formula; system; functional; remark; Mo 3d5/2 core-level binding energy relative to EF (calibrated against one experimental peak) [eV]; XPS chemical shift of Mo 3d5/2 from the substrate component [eV]
adsorbate-free Mo (110) facet; "surface Mo atom (bonded to 10 Mo, and to F of the adsorbate; level with the adsorbate-free surface's top heavy atom; one of 5 alike) beside reacted SF4 (split into S (on Mo) and 4 × F (on Mo)), coverage 0.89 × 10¹⁴ cm⁻²"; PBEsol ΔSCF on r²SCAN+rVV10 geometries; "its lab check passed, but had no case like this; other products may be lower"; 227.81; -0.09